Relaxed structures from a DFT study of a Ga vacancy near the interface of SiO2 on the polar faces of GaN

They can include metastable forms and reference structures, such as a clean host or a free molecule. Learned potentials proposed many of the starting structures, and made any amorphous part.

A periodic cell (Ga78H6N75O73Si33, charge +3), relaxed in r2SCAN:
265
Lattice="11.4786 0 0 -0.4415 11.4701 0 0.483 -0.349 25.1699" pbc="T T T"
N 2.241 8.827 0.409
N 8.4 7.177 0.493
N 4.523 11.087 0.599
N 9.311 4.158 0.7
N 6.184 4.85 0.737
N 3.151 5.706 0.697
N 0.053 6.459 0.693
N 5.35 7.973 0.676
N 1.822 0.441 0.813
N 0.937 3.442 0.837
N 10.644 9.537 0.813
N 7.649 10.313 0.838
N 10.244 1.165 0.905
N 7.124 1.893 0.894
N 4.033 2.696 0.955
Ga 7.944 5.407 1.236
Ga 1.814 7.041 1.222
Ga 10.187 7.707 1.215
Ga 4.003 9.315 1.176
Ga 3.641 0.857 1.322
Ga 11.054 4.716 1.329
Ga 4.923 6.166 1.338
Ga 7.132 8.51 1.296
Ga 0.967 10.07 1.272
Ga 6.689 0.081 1.359
Ga 8.902 2.404 1.41
Ga 2.687 3.971 1.412
Ga 0.496 1.674 1.474
Ga 5.803 3.153 1.498
Ga 9.383 10.863 1.462
N 1.813 7.015 3.229
N 10.168 7.74 3.232
N 3.998 9.288 3.2
N 6.663 0.091 3.348
N 3.581 0.863 3.325
N 11.063 4.688 3.31
N 7.972 5.457 3.261
N 4.89 6.215 3.293
N 7.103 8.501 3.285
N 0.937 10.045 3.259
N 0.494 1.642 3.413
N 8.86 2.4 3.38
N 5.774 3.152 3.428
N 2.676 3.942 3.361
N 9.326 10.811 3.408
Ga 1.818 0.345 3.947
Ga 9.295 4.193 3.928
Ga 6.212 4.957 3.937
Ga 3.119 5.735 3.917
Ga 0.043 6.485 3.859
Ga 8.428 7.222 3.892
Ga 5.304 8.009 3.86
Ga 2.253 8.782 3.894
Ga 10.66 9.51 3.89
Ga 7.546 10.29 3.93
Ga 4.443 11.05 3.916
Ga 10.197 1.137 3.989
Ga 7.102 1.877 3.986
Ga 3.99 2.647 3.981
Ga 0.912 3.436 3.975
N 1.778 0.344 5.934
N 0.894 3.413 5.929
N 9.28 4.17 5.91
N 6.18 4.953 5.91
N 3.116 5.715 5.885
N 0.039 6.476 5.863
N 8.416 7.228 5.924
N 5.286 7.999 5.854
N 2.238 8.786 5.883
N 10.649 9.52 5.869
N 4.425 11.066 5.908
N 10.172 1.109 5.962
N 7.074 1.895 5.954
N 3.973 2.656 5.962
N 7.525 10.298 5.957
Ga 7.032 8.492 6.421
Ga 6.612 0.127 6.501
Ga 3.532 0.864 6.543
Ga 2.642 3.953 6.543
Ga 11.054 4.689 6.499
Ga 7.939 5.412 6.479
Ga 4.86 6.222 6.54
Ga 1.813 6.994 6.491
Ga 10.222 7.76 6.462
Ga 3.996 9.285 6.525
Ga 0.906 10.034 6.548
Ga 9.344 10.776 6.497
Ga 0.461 1.633 6.555
Ga 8.845 2.383 6.554
Ga 5.744 3.175 6.553
N 1.825 7.002 8.446
N 6.629 0.118 8.544
N 3.506 0.873 8.536
N 0.408 1.614 8.534
N 8.823 2.367 8.521
N 5.738 3.181 8.543
N 2.594 3.963 8.515
N 11.029 4.677 8.455
N 7.911 5.439 8.499
N 4.862 6.213 8.52
N 10.185 7.766 8.492
N 7.033 8.484 8.472
N 4.02 9.307 8.498
N 0.859 10.024 8.548
N 9.319 10.707 8.532
Ga 8.411 7.226 8.675
Ga 7.511 10.277 8.74
Ga 0.054 6.46 9.004
Ga 1.716 0.344 9.137
Ga 10.119 1.045 9.139
Ga 3.93 2.704 9.068
Ga 9.27 4.176 9.07
Ga 2.244 8.781 9.086
Ga 4.413 11.092 9.125
Ga 7.063 1.911 9.183
Ga 0.841 3.401 9.166
Ga 6.153 4.964 9.208
Ga 3.101 5.717 9.186
Ga 5.279 7.977 9.214
Ga 10.635 9.473 9.319
N 0.163 6.425 10.866
N 3.853 2.743 11.015
N 9.235 4.188 10.99
N 2.323 8.82 11.029
N 10.01 0.88 11.057
N 5.275 7.997 11.12
N 4.319 11.194 11.149
N 1.66 0.375 11.161
N 7.03 2.008 11.158
N 0.745 3.359 11.174
N 6.128 4.983 11.248
N 3.137 5.694 11.191
N 10.781 9.405 11.44
Ga 3.389 0.986 11.451
N 7.746 8.357 11.523
Ga 4.101 9.336 11.529
Ga 8.883 2.347 11.642
Ga 10.971 4.763 11.597
Ga 1.883 7.033 11.587
N 8.216 7.36 11.593
Ga 5.573 3.206 11.713
Ga 0.236 1.565 11.758
Ga 2.526 3.951 11.85
Ga 7.873 5.071 11.944
Ga 1.137 10.053 11.908
Ga 4.869 6.344 11.966
Ga 6.169 0.611 12.125
Ga 10.973 7.616 12.202
Ga 9.701 10.744 12.337
O 6.506 10.74 12.918
H 1.047 7.586 13.024
O 10.608 5.96 13.102
O 9.732 2.742 13.238
O 5.265 2.032 13.261
O 11.143 0.589 13.4
H 2.482 3.767 13.363
O 8.748 9.85 13.637
O 1.856 10.068 13.57
O 8.206 5.28 13.659
O 4.962 6.379 13.781
Si 7.491 10.731 14.208
Si 10.024 1.513 14.258
O 8.614 0.736 14.428
Si 9.607 5.646 14.372
O 3.197 8.056 14.695
Si 5.177 2.477 14.888
Si 2.604 9.557 14.914
O 6.257 3.687 14.981
O 3.9 10.532 15.04
Si 4.037 6.705 15.073
O 2.922 5.514 15.183
O 9.59 7.046 15.184
O 3.685 2.968 15.275
O 10.24 4.534 15.308
O 6.522 10.416 15.47
O 10.651 1.962 15.644
O 5.636 1.204 15.742
O 1.124 3.625 15.804
Si 2.67 4.092 15.916
Si 5.1 11.063 15.99
O 7.502 5.929 16.059
Si 11.046 3.444 16.188
O 1.65 9.59 16.204
Si 6.938 4.4 16.281
O 4.843 6.862 16.502
Si 8.611 7.077 16.485
O 8.27 8.64 16.746
O 8.076 3.404 16.837
O 10.615 9.914 16.849
O 5.752 4.564 17.364
O 2.922 4.275 17.464
Si 0.629 9.596 17.46
O 4.723 10.742 17.513
Si 9.161 9.739 17.57
O 10.517 3.521 17.719
O 8.281 11.09 17.766
Si 5.38 6.074 17.865
O 9.254 6.543 17.867
Si 8.957 3.33 18.218
O 0.641 8.15 18.216
O 1.089 10.772 18.485
O 6.73 6.61 18.632
Si 2.934 4.957 18.918
O 8.731 1.931 18.966
O 4.2 5.981 18.953
Si 5.121 -0.187 19.063
Si 8.202 0.412 19.119
Si 8.239 6.118 19.082
O 9.549 9.265 19.067
O 4.162 1.123 19.197
O 8.423 4.509 19.199
O 1.602 5.829 19.197
O 6.618 0.349 19.317
Si 1.086 7.326 19.559
O 3.145 3.69 19.869
Si 1.383 -0.077 19.989
O 4.206 10.019 19.99
O 1.791 1.482 20.098
Si 3.295 2.115 20.177
O 2.319 8.145 20.198
Si 9.641 10.168 20.424
O 8.365 11.15 20.436
O 8.664 6.814 20.458
O 10.904 11.162 20.467
O 11.319 7.133 20.608
Si 2.996 9.425 20.923
O 1.907 10.616 21.021
Si 9.894 7.426 21.319
O 9.72 9.022 21.545
O 4.042 2.175 21.601
O 5.309 -0.007 22.331
O 3.259 8.926 22.46
Si 4.819 1.446 22.789
O 9.702 6.752 22.818
O 5.713 8.923 23.41
O 4.869 4.412 23.504
O 11.028 4.534 23.549
O 2.275 5.005 23.534
O 1.1 7.615 23.462
O 6.029 2.19 23.588
O 9.688 2.194 23.627
O 8.325 4.422 23.63
O 6.946 6.529 23.626
O 1.053 1.173 23.714
Si 2.256 8.683 23.728
O 7.737 -0.275 23.814
O 4.242 6.864 23.777
O 8.298 8.6 23.792
O 1.593 10.176 23.833
O 9.864 10.625 23.849
Ga 5.554 10.658 23.77
O 3.637 1.035 23.902
Ga 6.564 3.967 23.938
Ga 0.713 5.871 23.883
Si 8.508 7.01 23.896
Si 9.738 3.737 24.035
Ga 10.792 0.872 24.084
Si 3.725 5.34 24.06
Si 5.7 7.511 24.061
Si 2.257 0.262 24.208
Si 8.392 10.129 24.226
H 7.572 1.514 25.036
H 1.43 3.037 24.982
H 11.064 9.315 24.965
H 4.59 2.374 25.108

A periodic cell (Ga78H6N75O73Si33, charge +1), relaxed in r2SCAN:
265
Lattice="11.4786 0 0 -0.4415 11.4701 0 0.483 -0.349 25.1699" pbc="T T T"
N 2.246 8.817 0.413
N 8.406 7.168 0.483
N 4.528 11.077 0.602
N 9.318 4.144 0.692
N 6.189 4.835 0.736
N 3.157 5.691 0.697
N 0.059 6.446 0.693
N 5.352 7.962 0.674
N 1.828 0.43 0.82
N 0.942 3.427 0.842
N 10.65 9.53 0.803
N 7.652 10.307 0.822
N 10.248 1.155 0.901
N 7.132 1.881 0.891
N 4.042 2.679 0.965
Ga 7.952 5.396 1.246
Ga 1.819 7.027 1.239
Ga 10.194 7.7 1.226
Ga 4.01 9.305 1.2
Ga 11.059 4.703 1.343
Ga 7.136 8.502 1.304
Ga 0.968 10.057 1.293
Ga 6.695 0.07 1.378
Ga 3.648 0.841 1.353
Ga 8.907 2.392 1.43
Ga 2.694 3.955 1.425
Ga 4.93 6.154 1.351
Ga 0.498 1.66 1.494
Ga 5.813 3.138 1.515
Ga 9.386 10.85 1.469
N 7.978 5.441 3.245
N 1.819 7.002 3.228
N 10.175 7.731 3.219
N 4.007 9.278 3.207
N 6.67 0.075 3.341
N 3.591 0.844 3.338
N 11.067 4.675 3.309
N 4.898 6.201 3.293
N 7.107 8.488 3.262
N 0.938 10.031 3.266
N 0.496 1.625 3.421
N 8.865 2.381 3.387
N 5.786 3.131 3.435
N 2.682 3.927 3.364
N 9.331 10.797 3.395
Ga 9.295 4.179 3.944
Ga 3.126 5.722 3.93
Ga 0.041 6.477 3.877
Ga 8.43 7.211 3.899
Ga 5.322 7.998 3.884
Ga 2.261 8.771 3.91
Ga 10.654 9.498 3.919
Ga 1.824 0.33 3.97
Ga 10.197 1.111 4.02
Ga 7.108 1.847 4.021
Ga 3.999 2.633 4
Ga 0.915 3.421 3.989
Ga 6.224 4.941 3.953
Ga 7.553 10.27 3.953
Ga 4.464 11.037 3.955
N 1.789 0.331 5.942
N 0.899 3.396 5.931
N 9.281 4.159 5.904
N 6.191 4.933 5.905
N 3.119 5.704 5.883
N 0.038 6.469 5.859
N 8.419 7.215 5.867
N 5.306 7.989 5.853
N 2.244 8.778 5.881
N 10.638 9.509 5.88
N 7.536 10.27 5.914
N 4.458 11.055 5.933
N 10.171 1.081 5.976
N 7.081 1.85 5.976
N 3.981 2.642 5.965
Ga 11.054 4.68 6.501
Ga 7.95 5.433 6.504
Ga 4.874 6.213 6.542
Ga 1.812 6.986 6.495
Ga 10.188 7.743 6.494
Ga 7.069 8.486 6.492
Ga 4.013 9.268 6.536
Ga 6.674 0.058 6.604
Ga 3.551 0.845 6.561
Ga 0.457 1.612 6.571
Ga 8.85 2.371 6.568
Ga 5.763 3.152 6.565
Ga 2.648 3.94 6.552
Ga 0.897 10.017 6.557
Ga 9.302 10.741 6.575
N 11.037 4.669 8.445
N 1.827 6.997 8.441
N 7.045 8.444 8.423
N 3.515 0.864 8.545
N 0.407 1.601 8.54
N 8.83 2.358 8.523
N 5.748 3.152 8.541
N 2.598 3.952 8.515
N 7.915 5.415 8.461
N 4.857 6.193 8.506
N 10.172 7.747 8.468
N 4.02 9.296 8.497
N 0.864 10.016 8.544
N 6.692 0.042 8.607
N 9.294 10.683 8.553
Ga 8.394 7.2 8.941
Ga 0.043 6.467 8.986
Ga 1.718 0.333 9.141
Ga 10.099 1.011 9.142
Ga 3.942 2.7 9.074
Ga 9.265 4.174 9.058
Ga 2.249 8.777 9.086
Ga 4.45 11.083 9.12
Ga 7.074 1.861 9.183
Ga 0.839 3.393 9.163
Ga 6.168 4.95 9.188
Ga 3.104 5.716 9.183
Ga 5.316 7.968 9.188
Ga 10.618 9.461 9.29
Ga 7.55 10.11 9.282
N 0.16 6.441 10.848
N 8.204 7.34 10.931
N 3.873 2.762 11.021
N 9.221 4.258 10.974
N 2.31 8.839 11.03
N 9.986 0.93 11.063
N 5.26 8.005 11.093
N 4.317 11.204 11.146
N 1.662 0.392 11.165
N 7.037 2.023 11.158
N 0.746 3.371 11.169
N 6.137 5.013 11.216
N 3.124 5.709 11.182
Ga 3.397 1.004 11.438
N 7.884 8.415 11.369
N 10.781 9.43 11.441
Ga 4.102 9.341 11.492
Ga 8.868 2.448 11.635
Ga 10.965 4.78 11.572
Ga 1.872 7.048 11.591
Ga 0.221 1.576 11.749
Ga 5.617 3.247 11.707
Ga 2.531 3.965 11.835
Ga 7.919 5.428 11.803
Ga 4.877 6.358 11.928
Ga 1.124 10.069 11.909
Ga 6.189 0.61 12.085
Ga 10.931 7.635 12.15
Ga 9.635 10.751 12.284
H 1.048 7.578 13.004
O 6.439 10.76 12.983
O 10.625 5.991 13.098
O 9.756 2.795 13.226
O 5.263 2.054 13.256
O 11.118 0.604 13.388
H 2.47 3.806 13.353
O 8.19 5.357 13.579
O 1.83 10.082 13.588
O 8.757 9.938 13.688
O 4.92 6.376 13.762
Si 10.009 1.542 14.223
Si 7.478 10.789 14.219
Si 9.574 5.682 14.322
O 8.568 0.819 14.41
O 3.192 8.077 14.72
Si 5.156 2.496 14.863
Si 2.597 9.578 14.912
O 6.234 3.708 14.976
Si 4.028 6.721 15.06
O 3.893 10.551 15.054
O 2.904 5.546 15.223
O 9.58 7.068 15.176
O 3.662 2.99 15.264
O 10.177 4.568 15.295
O 6.534 10.476 15.514
O 10.628 1.988 15.624
O 5.597 1.24 15.759
O 1.087 3.673 15.784
Si 2.643 4.106 15.906
Si 5.093 11.097 15.991
Si 11.005 3.477 16.149
O 7.492 5.935 16.057
O 1.654 9.61 16.218
Si 6.922 4.407 16.267
O 4.85 6.877 16.491
Si 8.606 7.084 16.468
O 8.047 3.402 16.836
O 8.259 8.643 16.759
O 10.611 9.919 16.856
O 5.743 4.571 17.362
O 2.886 4.238 17.468
Si 0.627 9.605 17.46
O 4.716 10.761 17.518
Si 9.155 9.744 17.567
O 10.495 3.543 17.695
Si 5.371 6.084 17.847
O 8.284 11.1 17.773
O 9.242 6.549 17.858
Si 8.942 3.34 18.203
O 0.638 8.158 18.219
O 1.08 10.779 18.494
O 6.714 6.617 18.634
Si 2.922 4.949 18.905
O 4.181 5.982 18.927
O 8.726 1.943 18.965
Si 5.118 -0.18 19.064
Si 8.201 0.422 19.119
Si 8.227 6.126 19.069
O 9.545 9.275 19.068
O 4.16 1.131 19.203
O 8.41 4.516 19.191
O 1.595 5.83 19.194
O 6.617 0.355 19.327
Si 1.083 7.329 19.556
O 3.145 3.698 19.879
Si 1.381 -0.074 19.998
O 4.201 10.025 19.992
O 1.793 1.485 20.11
Si 3.297 2.122 20.185
O 2.317 8.146 20.196
O 8.658 6.822 20.445
Si 9.639 10.175 20.426
O 8.366 11.162 20.438
O 10.902 11.17 20.477
O 11.314 7.134 20.602
Si 2.996 9.424 20.929
O 1.903 10.613 21.025
Si 9.886 7.425 21.314
O 9.72 9.022 21.54
O 4.051 2.172 21.604
O 5.299 -0.022 22.345
O 3.26 8.913 22.458
Si 4.819 1.436 22.798
O 9.692 6.746 22.806
O 5.71 8.913 23.409
O 4.876 4.405 23.499
O 11.023 4.541 23.537
O 2.283 4.995 23.529
O 1.112 7.605 23.46
O 6.034 2.18 23.583
O 9.712 2.191 23.603
O 8.325 4.4 23.619
O 6.949 6.525 23.623
O 1.058 1.155 23.711
Si 2.266 8.672 23.742
O 7.736 -0.287 23.79
O 4.244 6.853 23.775
O 8.302 8.598 23.775
O 1.611 10.17 23.83
Ga 5.553 10.648 23.791
O 9.862 10.625 23.829
O 3.632 1.041 23.904
Ga 0.723 5.86 23.899
Si 8.509 7.011 23.899
Si 9.744 3.729 24.034
Ga 6.567 3.956 23.955
Ga 10.797 0.866 24.096
Si 3.731 5.328 24.067
Si 5.701 7.504 24.069
Si 2.263 0.253 24.222
Si 8.394 10.126 24.221
H 7.581 1.501 25.034
H 1.435 3.019 24.988
H 11.076 9.306 24.957
H 4.595 2.35 25.118

A periodic cell (Ga78H6N75O73Si33, charge +4, net moment 1 μB), relaxed in r2SCAN:
265
Lattice="11.4786 0 0 -0.4415 11.4701 0 0.483 -0.349 25.1699" pbc="T T T"
N 2.252 8.825 0.391
N 8.422 7.187 0.509
N 4.526 11.096 0.588
N 9.332 4.17 0.709
N 3.181 5.699 0.702
N 0.077 6.452 0.684
N 5.356 7.989 0.668
N 1.815 0.43 0.807
N 0.95 3.435 0.841
N 6.226 4.917 0.766
N 10.649 9.537 0.817
N 7.65 10.319 0.835
N 10.24 1.163 0.899
N 7.133 1.914 0.87
N 4.044 2.699 0.91
Ga 1.829 7.041 1.228
Ga 10.216 7.708 1.23
Ga 4.003 9.329 1.189
Ga 3.636 0.863 1.317
Ga 8 5.431 1.306
Ga 7.145 8.522 1.315
Ga 0.97 10.061 1.288
Ga 6.696 0.098 1.36
Ga 8.913 2.412 1.423
Ga 2.697 3.962 1.425
Ga 11.081 4.717 1.351
Ga 4.928 6.202 1.386
Ga 0.493 1.67 1.48
Ga 5.813 3.178 1.458
Ga 9.386 10.862 1.471
N 1.828 7.017 3.225
N 10.183 7.742 3.235
N 4.007 9.295 3.196
N 6.67 0.103 3.337
N 3.588 0.871 3.308
N 11.078 4.691 3.318
N 7.991 5.465 3.287
N 4.901 6.227 3.313
N 7.112 8.506 3.288
N 0.947 10.045 3.262
N 0.499 1.643 3.411
N 8.87 2.407 3.381
N 5.784 3.166 3.391
N 2.689 3.944 3.359
N 9.333 10.813 3.409
Ga 3.126 5.737 3.933
Ga 0.056 6.489 3.877
Ga 8.443 7.236 3.917
Ga 5.315 8.023 3.884
Ga 2.263 8.784 3.906
Ga 10.668 9.514 3.903
Ga 7.552 10.3 3.942
Ga 4.451 11.061 3.919
Ga 1.827 0.349 3.953
Ga 10.203 1.139 4.001
Ga 7.106 1.889 3.984
Ga 4.007 2.652 3.982
Ga 0.925 3.434 3.986
Ga 9.313 4.193 3.952
Ga 6.223 4.959 3.953
N 1.787 0.348 5.931
N 7.079 1.901 5.947
N 0.904 3.414 5.931
N 9.29 4.174 5.919
N 6.19 4.955 5.913
N 3.124 5.717 5.889
N 0.048 6.48 5.868
N 8.425 7.235 5.929
N 5.295 8.005 5.862
N 2.247 8.789 5.884
N 10.656 9.523 5.873
N 4.433 11.071 5.901
N 10.178 1.112 5.965
N 3.985 2.66 5.954
N 7.531 10.304 5.954
Ga 7.041 8.5 6.439
Ga 6.618 0.133 6.509
Ga 3.54 0.869 6.548
Ga 11.065 4.691 6.512
Ga 7.948 5.418 6.494
Ga 1.822 6.997 6.504
Ga 10.231 7.764 6.479
Ga 4.003 9.292 6.535
Ga 9.349 10.779 6.509
Ga 0.468 1.635 6.564
Ga 8.85 2.385 6.563
Ga 5.752 3.178 6.565
Ga 2.652 3.954 6.552
Ga 4.868 6.225 6.552
Ga 0.914 10.038 6.556
N 6.633 0.122 8.545
N 3.512 0.876 8.532
N 0.414 1.616 8.536
N 8.827 2.369 8.524
N 5.744 3.183 8.546
N 2.601 3.963 8.518
N 11.035 4.678 8.46
N 7.917 5.443 8.505
N 4.868 6.216 8.524
N 1.831 7.003 8.451
N 10.192 7.768 8.498
N 7.04 8.489 8.479
N 4.026 9.311 8.499
N 0.865 10.027 8.549
N 9.323 10.709 8.535
Ga 8.417 7.23 8.696
Ga 7.516 10.283 8.758
Ga 0.06 6.461 9.016
Ga 1.723 0.347 9.145
Ga 10.125 1.048 9.146
Ga 3.936 2.705 9.078
Ga 9.276 4.177 9.079
Ga 2.251 8.782 9.092
Ga 4.416 11.095 9.134
Ga 7.068 1.914 9.193
Ga 0.847 3.402 9.176
Ga 6.158 4.965 9.218
Ga 3.107 5.718 9.196
Ga 5.283 7.98 9.222
Ga 10.642 9.476 9.329
N 0.167 6.424 10.875
N 3.857 2.742 11.02
N 9.238 4.189 10.996
N 2.327 8.818 11.03
N 10.013 0.88 11.06
N 5.276 7.999 11.124
N 1.664 0.378 11.161
N 7.033 2.009 11.164
N 0.748 3.36 11.178
N 3.14 5.694 11.198
N 4.32 11.195 11.15
N 6.131 4.981 11.25
N 10.783 9.404 11.437
Ga 3.392 0.987 11.468
N 7.747 8.354 11.526
Ga 4.103 9.338 11.54
Ga 8.886 2.348 11.649
Ga 10.973 4.762 11.609
Ga 1.886 7.033 11.596
N 8.218 7.357 11.599
Ga 5.574 3.205 11.723
Ga 0.238 1.566 11.767
Ga 2.529 3.95 11.856
Ga 1.137 10.053 11.901
Ga 7.875 5.071 11.952
Ga 4.874 6.344 11.97
Ga 6.172 0.608 12.127
Ga 10.975 7.616 12.209
Ga 9.704 10.742 12.338
O 6.505 10.728 12.909
H 1.046 7.591 13.031
O 10.604 5.962 13.11
O 9.746 2.74 13.239
O 5.26 2.022 13.264
O 11.147 0.583 13.402
H 2.484 3.749 13.366
O 8.75 9.844 13.634
O 1.87 10.068 13.555
O 8.202 5.272 13.668
O 4.978 6.376 13.782
Si 7.49 10.723 14.199
Si 10.024 1.507 14.259
O 8.61 0.732 14.413
Si 9.604 5.642 14.38
O 3.2 8.047 14.686
Si 5.17 2.465 14.893
Si 2.599 9.545 14.902
O 6.249 3.674 14.988
O 3.891 10.522 15.043
Si 4.039 6.696 15.066
O 2.921 5.506 15.153
O 9.581 7.038 15.198
O 3.679 2.957 15.281
O 10.237 4.528 15.312
O 6.519 10.409 15.461
O 5.628 1.191 15.749
O 10.642 1.951 15.651
O 1.119 3.613 15.795
Si 2.661 4.092 15.897
Si 5.098 11.05 15.982
O 7.492 5.913 16.073
Si 11.042 3.435 16.187
O 1.618 9.565 16.173
Si 6.93 4.383 16.29
O 4.835 6.846 16.503
Si 8.596 7.063 16.493
O 8.23 8.621 16.748
O 8.071 3.388 16.843
O 10.575 9.885 16.836
O 2.905 4.31 17.443
O 5.746 4.549 17.377
Si 0.594 9.56 17.424
O 4.722 10.716 17.508
Si 9.122 9.722 17.561
O 10.517 3.516 17.721
O 8.249 11.078 17.763
Si 5.377 6.064 17.866
O 9.244 6.544 17.881
Si 8.958 3.32 18.218
O 0.62 8.12 18.188
O 1.057 10.723 18.461
O 6.722 6.597 18.648
Si 2.922 4.974 18.9
Si 5.102 -0.174 19.034
O 8.736 1.92 18.969
O 4.196 5.984 18.959
Si 8.176 0.414 19.107
O 4.12 1.126 19.139
Si 8.232 6.104 19.09
O 9.508 9.246 19.061
O 8.421 4.495 19.204
O 1.598 5.84 19.217
O 6.587 0.387 19.303
Si 1.068 7.336 19.547
O 3.121 3.688 19.836
Si 1.325 -0.089 19.937
O 1.692 1.486 19.947
O 4.189 10.065 20.014
Si 3.19 2.102 20.065
O 2.283 8.183 20.198
Si 9.592 10.155 20.41
O 8.318 11.138 20.43
O 8.654 6.778 20.486
O 10.863 11.139 20.452
O 11.307 7.154 20.602
Si 2.958 9.464 20.91
O 1.883 10.675 21.002
Si 9.884 7.43 21.313
O 9.668 9.019 21.545
O 3.813 2.075 21.556
O 5.439 0.058 22.313
O 3.238 8.994 22.466
Si 4.651 1.388 22.69
O 9.746 6.78 22.837
O 5.854 2.277 23.414
O 1.156 7.552 23.425
O 5.678 8.913 23.379
O 11.103 4.483 23.545
O 2.327 4.922 23.543
O 4.938 4.31 23.557
O 8.442 4.519 23.6
O 1.023 1.166 23.714
O 9.654 2.201 23.654
O 6.958 6.486 23.654
O 4.316 6.768 23.723
Si 2.231 8.685 23.721
O 7.722 -0.283 23.817
O 8.235 8.577 23.802
O 1.483 10.134 23.84
Ga 5.543 10.645 23.795
O 9.846 10.61 23.836
O 3.606 0.902 23.86
Ga 0.768 5.827 23.884
Si 8.563 7.007 23.92
Ga 6.688 4.438 23.989
Ga 10.759 0.863 24.083
Si 9.796 3.74 24.055
Si 3.757 5.282 24.087
Si 5.703 7.523 24.071
Si 2.188 0.212 24.213
Si 8.379 10.117 24.227
H 7.639 1.529 25.014
H 1.435 3.037 24.985
H 11.073 9.317 24.97
H 4.583 2.386 25.064
